Calculated properties

With GGA-PBE, we obtain for a neutral Se vacancy in NaLaOSe [R3m] (28-atom cell) an average outward breathing displacement of the defect's nearest neighbours of -0.218 Å and a largest atomic shift in the host crystal of 0.486 Å. Calculations on wurtzite indium monophosphide(10-10) surface (10.7 Å thick layer) with LDA yield a ⟨d_NN⟩ of 2.484 Å, a film thickness measured between the outermost atomic centers of 8.828 Å and a shortest interatomic distance of 2.427 Å. With revPBE+D3(BJ), we obtain for a sheet of BiSbSeTe2 [R3m] (3 layers) (remark: doubtful) an ionization potential of 4.91 eV. With SevenNet-l3i5 (machine-learned potential), we obtain for Sr2CdSi2O7 [P-421m] an isotropic shear modulus μ (Hill approximation) of 28.45 GPa, an aggregate Young's modulus Y (VRH) of 75.44 GPa, a C11 of 121.4 GPa, a C12 of 70.84 GPa, a C13 of 43.77 GPa and a C33 of 100.8 GPa. Calculations on indium at the copper position in CuTi2S4 [I41/amd, tetragonal] (1/4 substitution) with GGA-PBE (remark: doubtful: it includes the strain energy of another functional's geometry) yield an energy of substitution of 0.53 eV. Calculations on hafnium at the titanium position (site 2 of 2) in LiTi3S6 [P-3m1, trigonal] (1/9 substitution) with r²SCAN (remark: doubtful: it includes the strain energy of another functional's geometry) yield an energy of substitution of -0.74 eV. Calculations on the (110) facet of orthorhombic tridymite (silicon(IV) oxide) [C2221, orthorhombic] (4.4 Å thick layer) with r²SCAN yield an ionization potential of 8.76 eV. As measured, SiO2 (amorphous) has an ionisation energy of 9.4 eV. With GGA-PBE, we obtain for Nb3W [Fm-3m, cubic] a bulk modulus K of 200 GPa. Calculations on AgCuAl2(010) surface [Cm, monoclinic] (4.4 Å thick layer) with PET-OMAD-S (machine-learned potential) yield a γ_surf of 1.26 J/m². With revPBE, we obtain for a (11-20) surface slab of yttrium monoaluminate (film thickness ~11 Å) an ionization potential of 6.32 eV. Calculations on CsTlClBr(110) surface [P4mm, tetragonal] (6.9 Å thick layer) with GGA-PBE yield a γ_surf of 0.06 J/m². Calculations on SiGeS2Se2 [P21/m, monoclinic] with PBE+D3(BJ) yield a volume of 20.2 Å^3/atom.